First-principles data

When As1 Hg6 Sb3 (space group R-3m) is calculated with SevenNet-l3i5 (machine-learned potential), the lowest zone-center optical phonon frequency (negative if imaginary) is -40.10 1/cm.
When an isolated sheet of Al1 As2 Br2 Nb1 (-0.8% biaxial strain in its plane) is calculated with DFT (LDA), the calculated bandgap energy is 0.42 eV.
When GaAlBN3 (space group P3m1) is calculated with DFT-PBEsol, the volume is 9.3 A^3/atom.
When Ga3 In5 O12 (space group P1) (+2% biaxial strain in the (001) plane) is calculated with DFT-PBE, the elastic strain energy is 6.064 meV atom⁻¹ and the average in-plane normal stress (+ tensile, − compressive) is 4.324 GPa.